Cu3Au-type Au₃Pd; EAM (force field); elastic-constant Debye temperature TD: 183.1 K
ScAl2InO6 [R3]; MACE-MPA-0+D3(BJ) (machine-learned potential); elastic-constant Debye temperature TD: 664.0 K
BaSrHfTiO6 [Pmm2]; DFT-r2SCAN; elastic-constant Debye temperature TD: 525.4 K
Si3C5 [P-43m]; DFT-r2SCAN; elastic-constant Debye temperature TD: 1316 K
L12 AlCu₃; DFT-PBEsol; elastic-constant Debye temperature TD: 389.4 K
monoclinic ordered GaAs₀.₂Sb₀.₈ [Cm]; PET-OMat-S (machine-learned potential); elastic-constant Debye temperature TD: 255.8 K
monoclinic As₃Ga₂In₄P₃ [Cm]; PET-OMat-S (machine-learned potential); elastic-constant Debye temperature TD: 279.5 K
monoclinic AlAs₂Ga₂P [Cm]; SevenNet-l3i5 (machine-learned potential); elastic-constant Debye temperature TD: 327.1 K
orthorhombic N₂OTi₂ [Cmc2₁]; DFT-PBEsol; elastic-constant Debye temperature TD: 415.0 K
Cd2SeS [P-4m2]; Stillinger-Weber (force field); elastic-constant Debye temperature TD: 288.9 K
CuZnS4 [P21/c]; PET-OMat-S (machine-learned potential); elastic-constant Debye temperature TD: 315.7 K
cubic FeTa₃ [Fm3̄m]; PET-OMat-S (machine-learned potential); elastic-constant Debye temperature TD: 265.8 K
In6As3SbP2 [P31m]; DFT-PBEsol (remark: doubtful); elastic-constant Debye temperature TD: 227.2 K
cubic CHf₄N₃ [Pm3̄m]; SevenNet-0 (machine-learned potential); elastic-constant Debye temperature TD: 419.9 K
tetragonal ordered BaSe₀.₅S₀.₅ [P4/mmm]; PBEsol+D3; elastic-constant Debye temperature TD: 232.6 K
TiAlC2 [R-3m]; DFT-PBE; elastic-constant Debye temperature TD: 739.4 K